Computed values

## monoclinic ordered W0.5Mo0.5Si2(100) slab [C2/m], 15.6 Å thick film
DFT-PBE results
WF: 4.40 eV

## orthorhombic Ti3MoN2(100) slab [Imm2], 4.1 Å thick film
DFT (r2SCAN) results
WF: 3.45 eV

## Hf4S3Te4Se, sheet
DFT-PBE results
WF: 4.88 eV

## tetragonal CaBGeP(100) slab [P4/nmm], 4.0 Å thick film
DFT-PBEsol results
WF: 3.90 eV